When monoclinic KLaSiSe4 [P21, No. 4] is calculated with HSE06 hybrid DFT, the calculated smallest direct gap is 3.22 eV.